When interstitial O paired with W substituting for Cu in copper (Fm-3m) (supercell size: 108 sites) is calculated with RPBE on rescaled r2SCAN geometries (remark: not checked against measurements; only an order of magnitude, with no vibrational entropy), the log10 of the equilibrium pairing constant (the pairs' concentration over the product of the lone atoms', all per host atom, in dilute solution at 100 °C) is 10.6 and the log10 of the equilibrium pairing constant (the pairs' concentration over the product of the lone atoms', all per host atom, in dilute solution at 400 °C) is 6.3.